First-principles data

At the DD-PBE0 on HSE06 geometries level, a Sc dopant on a Zr site (ScZr) in monoclinic O2Zr (P21/c) (charge 0, spin 1/2, about C1 symmetry, nucleus: Sc with 7 O at 2.06 to 2.35 Å, part of the defect, 2.2 Å from the atom with the most spin) (remark: transition-metal guests' couplings missed their lab check; a lower, rearranged state exists) shows an isotropic component of the ⁴⁵Sc hyperfine interaction of -11.7 MHz and an anisotropic hyperfine constant b of ⁴⁵Sc (A∥ = a + 2b) of -0.31 MHz.